| crystal | space group | case | theory | surface energy [J/m²] |
|---|---|---|---|---|
| (100) Sc₃AuO₆ surface | No. 2 | film thickness 6.4 Å | MACE-MPA-0 (machine-learned potential) | 1.24 |